Calculated properties

At the r²SCAN+rVV10 level, ZrGeTe3Se (space group Pnma, no. 62) shows an electron effective mass for density of states calculations of 1.87 m_0, a minimum directional electron effective mass of 0.38 m_0, an electron effective mass in the heaviest direction of 2.97 m_0, an energy separation to the next conduction band at the CBM of 0.00 eV, a m*_DOS,h of 0.47 m_0 and a lowest hole effective mass in any crystal direction of 0.33 m_0.